Computed values

methylated amorphous SiO2 as a model for SiOCH, with 2.8 Si–CH3 nm⁻² and 1.4 OH nm⁻², H2 adsorbed on a full inhibitor layer of (dimethylamino)trimethylsilane (bound by SiMe3(NMe2) + H* → SiC3H9* + C2H7N; 0.7 per nm²), in-plane cell area 1.45 nm²
functional: r2SCAN+rVV10
remark: one patch of a glass that a learned potential made; the slab may have a lower form
minimum distance between hydrogen atoms of the molecule and surface hydrogen atoms: 2.80 Å
net Bader charge on the adsorbed molecule: 0.00 e

amorphous HfO2 surface with 6.7 OH groups per nm² after chemisorption of Mo(CO)6 as Mo(CO)5* with elimination of CO, H2 adsorbed, in-plane cell area 1.19 nm²
functional: r2SCAN+rVV10
remark: one patch of a glass that a learned potential made
minimum distance between hydrogen atoms of the molecule and surface hydrogen atoms: 2.13 Å
net Bader charge on the adsorbed molecule: 0.00 e

AlN(0001) with 75% of the surface Al atoms bearing NH2 and 25% bearing NH3, dimethylbis(methylcyclopentadienyl)hafnium adsorbed, in-plane cell area 1.00 nm²
functional: r2SCAN+rVV10
remark: the polar slab has an unscreened field
minimum distance between hydrogen atoms of the molecule and surface hydrogen atoms: 2.07 Å
net Bader charge on the adsorbed molecule: 0.00 e